Crystal; System; Theory; Remark; Result
Ir(MeCp)(cod) adsorbed on Ir(111) precovered with 5.0 O per nm²; 1.61 nm² cell, cod: 1,5-cyclooctadiene; RPBE//rev-vdW-DF2; the same calculation in rev-vdW-DF2 missed its lab check on clean surfaces; "binding energy to the surface (negative if bound) 0.21 eV; coverage-induced change in adsorption energy from the clean surface (positive if weaker) -0.24 eV"
Ti(OiPr)4 adsorbed on chlorinated rutile TiO2(110), with 2.6 terminal Cl and 2.6 bridging Cl per nm²; coverage 0.44 × 10¹⁴ cm⁻², molecular state; HSE06-D3//r2SCAN+rVV10; "not checked against measurements; partly dissociated, with a bond stretched by over 18%; depends on the slab's thickness; a bond of the surface opens"; ΔE_ads (negative means binding) -1.88 eV